alpha-aluminum oxide (space group #167), Na substituting for Al (Na_Al), charge +1, spin 3/2, about C3 symmetry, nucleus: O with 3 Al at 1.86 to 1.96 Å and 1 Na at 2.12 Å, with the most spin, mean of 3 alike by HSE06 (remark: the ground state is unsure) -> isotropic ¹⁷O HFCC -16.7 MHz, uniaxial hyperfine constant b of the oxygen-17 nucleus (A∥ = a + 2b) -33.6 MHz, oxygen-17 quadrupole coupling constant (QCC) -10.4 MHz, EFG asymmetry parameter η 0.22, local spin population from Voronoi analysis 0.618 electrons, PAW-sphere s spin population of the atom 0.011 electrons
bixbyite indium(III) oxide, vanadium substituting for In, charge +1, spin 1/2, on the In site with 6 O at a mean 2.19 Å, about C2 symmetry, nucleus: O with 1 V at 1.92 Å and 3 In at 2.26 to 2.31 Å, 1.92 Å from the atom with the most spin, mean of 2 alike by r2SCAN on HSE06 geometries (remark: in a test radical the isotropic part was over 25% off the all-electron value) -> isotropic ¹⁷O HFCC -1.06 MHz, uniaxial hyperfine constant b of the oxygen-17 nucleus (A∥ = a + 2b) -4.03 MHz